crystal, space group, system, functional, remark, result
bare iridium (111) substrate, -, "band of the C-H stretch of CH3 bonded to N (the lower in wavenumber of 2 such; 2 modes per cell) at the reacting site after the step SiMe3* → SiMe2* + Me* (earlier: SiMe3(NMe2) dissociates at its bond to NMe2), slab model with a cell area of 1.0 nm²", GGA-PBEsol, not checked against measurements; the product may have lower forms, IR intensity per cell with the field normal to the surface 2.3 km/mol
AlI3(ad) → AlI2(ad) + I(ad) on Al/Ir-terminated IrAl(110) precovered with 9.8 × 10¹⁴ F atoms/cm², -, periodic surface cell of 1.02 square nanometres, harmonic transition-state theory on r2SCAN+rVV10//rev-vdW-DF2, "the same calculation in rev-vdW-DF2 missed its lab check on clean surfaces' barriers; the surface itself rearranges; the layer rearranges into a higher form than its reference, and a lower one may exist; an adsorbate has partly split; it may split as it lands; a ligand has nearly left the adsorbed molecule; the layer has a lower arrangement that the search missed; the barrier may be too high, as the path starts above the reactants' lowest state; the saddle has no imaginary mode on a rigid slab; the search may have missed a lower arrangement of the layer; may include a further rebuilding of the surface; may be too fast, as any rise to the separated fragments isn't counted", log10 of the forward rate constant in s⁻¹ at 200 °C 8.2; log10 of the forward rate constant in s⁻¹ at 300 °C 8.8; log10 of the forward rate constant in s⁻¹ at 400 °C 9.3
gas-phase conversion of TiBr3F to TiBr2F2 via protonolysis by HF with release of HBr, -, -, ωB97X-D3(BJ), -, "ΔS‡(298 K, 1 bar) relative to separated reactants on the singlet surface -139.8 J/(mol K); zero-point vibrational energy contribution to the enthalpy of activation from separated reactants along the singlet path -5.2 kJ/mol"
GaP (gallium phosphide), #216, "As on Ga's site at the Ga core of the 30° Shockley partial, Burgers vector 1/6⟨112⟩, line along ⟨110⟩, glide plane (111), core structure: glide set, with its core atoms paired along the line, one defect per 15.4 Å of line", r²SCAN, "this method missed its lab check in Si; includes the potential of a charged line, which depends on the cell", "Eb to the dislocation (Eb > 0 attractive), EF at midgap, q_core = +2, q_bulk = +1 1.43 eV; defect–dislocation interaction energy at defect charge q = +2, with attraction counted as positive 1.92 eV; defect–dislocation interaction energy at defect charge q = +1, with attraction counted as positive 1.46 eV"
hydroxylated α-Al2O3(0001) with 15.3 bridging OH per nm², -, "reaction O-H* + Ge(OEt)4 → O-Ge(OEt)3* + EtOH (first ligand exchange), computational cell spanning 1.37 nm^2", rev-vdW-DF2//r2SCAN+rVV10, not checked against measurements, "adsorption energy prior to reaction (negative values indicate binding) -1.17 eV; reaction energy with reactants and products at infinite separation -0.67 eV; reaction energy at the best site found, after byproduct desorption and relative to the separated reactants -0.92 eV; reaction energy from isolated reactants to adsorbed products (before desorption) -1.47 eV; desorption energy of the gas-phase product 0.80 eV"
W(NtBu)2(NMe2)2 adsorbed on bare rutile TiO2(110), -, "coverage 0.65 per nm², reacted: split into WC10H24N3 (on O and Ti) and C2H6N (on Ti), 1 W-N bond opened", RPBE-D3//r2SCAN+rVV10, not checked against measurements; depends on the slab's thickness; other products may be lower, E_ads for reactive adsorption from the gas phase (negative if exothermic) -2.48 eV
AlN (aluminum nitride), -, "Hg incorporated on the Al sublattice (Hg(Al)), charge +1, spin 1, about Cs symmetry, nucleus: Hg with 4 N at 2.11 to 2.26 Å, part of the defect, 2.26 Å from the atom with the most spin", PBEsol on HSE06 geometries, -, spin-up minus spin-down electron count in the atom's Voronoi cell 0.199 electrons
"uncharged 180° DW in SnS-type SnGeS2 monolayer (top sublayer Ge/S, bottom sublayer Sn/S)", -, "started on a row with a lower metal, two walls per 6 cells", LDA, "not checked against measurements; the wall may be at a saddle, and functionals differ widely", σDW (negative if stripe domains are more stable) 40.18 meV/Å; max. polar off-centering between DWs divided by the monodomain value 0.98
α-cristobalite SiO2(101) slab with single (Q3) silanols at a coverage of 4.9 nm⁻², -, "Ti atom (in C12H21O5Ti; bonded to 2 O and 3 C, and to O of the surface) of the adsorbed product of the step O-Ti(C5Me5)(OMe)2* + O3 → O-Ti(OMe)2(C5Me5O3)* (earlier: Ti(C5Me5)(OMe)3 binds at O-H and loses OMe as MeOH), 0.61 nm⁻² coverage", r2SCAN+rVV10, the product may have lower forms, r(Ti-O) 1.83 Å; shortest Ti-C bond distance 2.18 Å; d_max(Ti–C) 2.65 Å; Ti–O bond length to the surface 1.82 Å; vertical offset Δz from the highest non-H atom of the pre-adsorption surface 1.5 Å
c-boron nitride, -, "Be incorporated on the B sublattice (Be(B)), charge -1, atom: B with 4 N at 1.52 to 1.58 Å, 2.5 Å from the defect", r2SCAN ΔSCF, "such values missed their lab check, which had only other elements", "B 1s core-level binding energy shift from the defect-free crystal -0.78 eV; initial-state component of the boron 1s XPS chemical shift, referenced to the defect-free host -0.79 eV; core-hole screening component of the boron 1s XPS chemical shift vs. the defect-free crystal 0.01 eV"
the intermediate in the aqueous cleavage of the Si-O bond of Si(OH)3-OB(OH)3⁻ (a cluster model of borosilicate glass) by HO2⁻ (keeping its O-O bond), -, "3 further explicit waters, etchant at 1 mol/L, associative path; at this point: adduct", ωB97M-V/SMD//B3LYP-D4, continuum solvation is poor at so high a charge, WBI(Si–O_leaving) 0.69; IAO atomic charge at the Si centre 1.84 e; IAO charge q(O) of the leaving atom -0.91 e
wurtzite GaN with Be on 4.17% of the cation sites and Zr on 4.17% of the cation sites, -, "stress-free, one quasi-random Ga44Be2Zr2N48 cell, single domain", r2SCAN+rVV10, -, clamped-ion e33 -0.90 C/m2; ionic contribution to the piezoelectric coefficient e33 1.76 C/m2; clamped-ion elastic stiffness C33 452 GPa
rutile tin dioxide, -, "S incorporated on the O sublattice (S(O)), charge +1, spin 1/2, about C2v symmetry, nucleus: O with 3 Sn at 2.07 to 2.08 Å, 2.9 Å from the atom with the most spin, mean of 4 alike", PBEsol on HSE06 geometries, this charge is never the stable one, isotropic hyperfine interaction with the oxygen-17 nucleus -2.16 MHz; electron–nuclear dipolar coupling constant T for ¹⁷O (A∥ = A_iso + 2T) -6.17 MHz; eQV_zz/h at the ¹⁷O nucleus 5.83 MHz; spin-up minus spin-down electron count in the atom's Voronoi cell 0.037 electrons
amorphous In-Ga-O with In:Ga = 1:1, -, "Ga atom (bonded to 4 O; 3.85 Å from the defect) at an O vacancy holding one H (charge +1; as H on metal; the missing O was bonded to 3 In and 1 Ga; nearest metals Ga at 1.9 Å, In at 2.3 Å, In at 2.6 Å, In at 2.7 Å and Ga at 3.6 Å)", r²SCAN, "not checked against measurements; a learned potential made the glass; without the cell's charged background, about 0.2 eV higher per unit of positive charge; with the core hole its sign may differ", "Ga 1s binding energy shift in the initial-state approximation, relative to the Ga mean in the pristine film 0.16 eV; change in the atom's initial-state Ga 1s binding energy on introducing the defect 0.01 eV"
bare W(110), -, "C atom (bonded to H, 2 C and Co; one of 5 alike) of intact adsorbed CoCp(CO)2, coverage 0.88 per nm²", r2SCAN ΔSCF on r2SCAN+rVV10 geometries, "not checked against measurements; at best metastable, as a reacted form is lower", "core-level C 1s binding-energy shift (relative to C bonded to H, 2 C and Co in gaseous CoCp(CO)2, after adding the adsorbate-free surface's work function) -1.45 eV; initial-state part of the C 1s shift (relative to C bonded to H, 2 C and Co in gaseous CoCp(CO)2, after adding the adsorbate-free surface's work function) 0.98 eV; final-state (screening) part of the C 1s shift (relative to C bonded to H, 2 C and Co in gaseous CoCp(CO)2, after adding the adsorbate-free surface's work function) -2.43 eV"
amorphous-phase Ga2O3, -, "O atom (neighbours Ga at 1.82 Å (which has 5 O), Ga at 1.92 Å (5 O), Ga at 1.98 Å (5 O); 2.2 Å from the defect) at an O vacancy (charge 0; the missing O was bonded to 3 Ga; nearest metals Ga at 1.4 Å, Ga at 1.5 Å, Ga at 2.8 Å, Ga at 3.2 Å and Ga at 3.3 Å)", LAK ΔSCF on r2SCAN geometries, not checked against measurements; a learned potential made the glass, O 1s core-level shift (CLS) from the mean O binding energy in the pristine film 0.40 eV
gaseous In(C5Me5)Me, -, name: methyl(pentamethylcyclopentadienyl)indium, binary-encounter-Bethe (BEB) theory on Hartree-Fock orbitals with an ωB97M-V threshold, this method missed its lab check, maximum total electron-impact ionization cross section 31.7 Å²
SiCl4 adsorbed on Si-terminated tetragonal MoSi2(112) precovered with 4.0 PF3 per nm², -, 1.24 nm² cell, optB88-vdW//rev-vdW-DF2, the same calculation in rev-vdW-DF2 missed its lab check on clean surfaces; the surface itself rearranges; the layer rearranges into a lower form than its reference; an adsorbed state may be short-lived; the layer has a lower arrangement that the search missed; the search may have missed a lower arrangement of the layer, adsorption energy (negative values indicate binding) -0.51 eV; adsorption energy relative to that on the clean surface (positive = destabilized) 0.01 eV
amorphous In-Ga-O with In:Ga = 3:1, -, "O atom (bonded to 4 In; 3.64 Å from the defect) at an O vacancy with one H 2.3 Å away (charge -1; as H on metal; the missing O was bonded to 4 In; the metals nearest to the vacant site are Ga at 1.6 Å, In at 2.2 Å, In at 2.3 Å, In at 2.6 Å and In at 3.7 Å)", LAK on r2SCAN geometries, "such values missed their lab check; a learned potential made the glass; it may ionize in a larger cell; metals trap two of the electrons, and in HSE06 such forms are almost never as stable as charge +1", ¹⁷O C_Q 2.65 MHz
a Ga dangling bond (backed by three N) with added SH near the interface of Si3N4 on the polar faces of GaN, -, "0.6 Å into the GaN from interface 1, the Ga face, (0001), of GaN against Si3N4", HSE06, one site in one model; shallow levels aren't counted; a lower structure may be missing; the passivant also bonds to other atoms; a nearby site is lower; a lower state of another sort isn't counted; its depth differs with its charge, "energetically favoured charge state with EF at the top of the GaN valence band 2 e; q(EF = E_CBM), GaN 0.00 e"
a-InGaZnO (In:Ga:Zn = 2:1:3), -, "O atom (neighbours In at 2.08 Å (which has 5 O), In at 2.09 Å (4 O), In at 2.18 Å (6 O); 2.61 Å from the defect) at an O vacancy (charge 0; the missing O was bonded to 3 In and 1 Zn; nearest metals In at 1.7 Å, Zn at 1.9 Å, In at 2.5 Å, In at 2.6 Å and In at 3.2 Å)", LAK ΔSCF on r2SCAN geometries, not checked against measurements; a learned potential made the glass; includes a lasting rearrangement of the glass, O 1s core-level shift (CLS) from the mean O binding energy in the pristine film -1.14 eV
vitreous GeS2, -, "reaction Ge-S + HCl → Ge-Cl + H-S of one molecule with one Ge-S bond, single typical site: bond length 2.22 Å, Ge under attack with 4 S neighbors, departing S with 2 Ge neighbors and a bond angle of 106°", r2SCAN+rVV10, "barely checked against measurements; a learned potential made the glass; probably about 0.2 eV too low, to judge by coupled cluster on molecules", ΔE‡ (relative to the separated gas molecule and glass) 0.85 eV; ΔE‡ relative to the molecule's lowest minimum beside the bond 1.21 eV
P adatom on Cu(110), -, -, transition-state theory on r2SCAN+rVV10, this method missed its lab check on barriers, single-path hopping rate in the second most favorable direction at 25 °C 1.3e-16 s⁻¹; single-path hopping rate in the second most favorable direction at 100 °C 6.9e-11 s⁻¹; single-path hopping rate in the second most favorable direction at 250 °C 0.00023 s⁻¹; single-path hopping rate in the second most favorable direction at 400 °C 0.96 s⁻¹
"free-standing ZrO2 slab (parent phase: polar orthorhombic Pca21, orientation: (100), cation layers: 6)", -, "polar along c, bare 1×2 cell, Sn-doped (1 Sn for Zr per 51 Å² cell), dopants at the outermost cation layer", PBEsol on r2SCAN+rVV10 geometries, the same calculation in r2SCAN+rVV10 missed its lab check; the doped film is only metastable; the doped film is only metastable with the dopants in the middle, segregation energy from the film's middle (negative if favorable) -0.324 eV per Sn
Ge-site vacancy close to the SiO2/Si0.25Ge0.75(001) interface with relaxed Si0.25Ge0.75, -, "z = 9.0 Å into Si0.25Ge0.75, with z = 0 at interface 2, site surrounded by 3 Ge and 1 Si nearest neighbours", r²SCAN, one site in one model; shallow levels aren't counted; a nearby site is lower; a lower state of another sort isn't counted, "energetically favoured charge state with EF at the top of the Si0.25Ge0.75 valence band 0.00 e; q(EF = E_CBM), Si0.25Ge0.75 -2 e"
4H-silicon carbide, -, "Mg–C defect pair (Mg(Si)–C(Si)), 4H polytype, charge -2, on the Si site with 4 C at 1.88 to 1.89 Å, atom: C with 4 C at 1.59 to 1.71 Å, part of the defect", HSE06 ΔSCF on r2SCAN geometries, such values missed their lab check, ΔEB(C 1s) relative to the perfect-crystal C site average 2.55 eV
m-zirconia, -, "vacancy–Sc defect pair (V(O)–Sc(Zr)), charge 0, spin 1/2, on the O site with 3 Zr at a mean 2.09 Å, about C1 symmetry, nucleus: Zr with 6 O at 2.04 to 2.26 Å, with the most spin", HSE06, -, spin-up minus spin-down electron count in the atom's Voronoi cell 0.315 electrons; integrated s spin density inside the atomic PAW sphere 0.029 electrons; atomic p spin population ρp (PAW sphere) 0.007 electrons; integrated d spin density inside the atomic PAW sphere 0.123 electrons; atomic f spin population ρf (PAW sphere) 0.001 electrons
the reaction cyclo[CCH(O)CH2CH2CCHCHCH2]* + O* → cyclo[CCH(O)CH2CH2CCHCHCH]* + OH* on Rh(100), -, -, r2SCAN+rVV10//rev-vdW-DF2, the same calculation in rev-vdW-DF2 missed its lab check, activation barrier from reactants adsorbed at infinite separation 1.18 eV
"O-deficient site (V_O) with 2 H added, close to the a-ZrO2/a-Al2O3 interface", -, "a-Al2O3 side of interface 1, d = 0.1 Å", HSE06, one site in one model; shallow levels aren't counted; the passivant doesn't stay bonded at the defect; includes a wider rearrangement of the stack, "stable defect charge at EF − EV = 0, with EV that of a-ZrO2 4 e; defect charge state with the Fermi level at the conduction band edge of amorphous ZrO2 -1 e"
the intermediate in the aqueous oxidation of the Si-H bond of SiH(SiH3)2-H (a cluster model of silicon) by HO2⁻, -, "no further explicit waters, etchant at 1 mol/L, multistep oxidation; at this point: adduct", ωB97M-V/SMD//B3LYP-D4, -, WBI(Si–H_leaving) 0.73; IAO atomic charge at the Si centre 0.42 e; IAO charge q(H) of the leaving atom -0.30 e; Wiberg bond order (WBO) of the new silicon–oxygen bond 0.38
HI(ad) on a Ru(0001) slab preloaded with 2.5 acac ligands per nm², -, "1.59 nm² cell, acac: acetylacetonate", r2SCAN+rVV10//rev-vdW-DF2, "the same calculation in rev-vdW-DF2 missed its lab check on clean surfaces; an adsorbed state may be short-lived; only a state on top of the layer, and a chemisorbed one may have been missed", adsorption energy (negative values indicate binding) -0.53 eV
cubic yttrium oxide, #206, "H–H defect pair (H(i)–H(i)), charge -1, spin 1/2, about C3 symmetry, nucleus: Y with 6 O at 2.29 Å and 1 H at 2.49 Å, 2.49 Å from the atom with the most spin", HSE06, this charge is never the stable one; the isotropic part lacks core polarization, isotropic part of the ⁸⁹Y hyperfine tensor 6.72 MHz; axial component b of the ⁸⁹Y hyperfine tensor (where A∥ = a + 2b) -0.49 MHz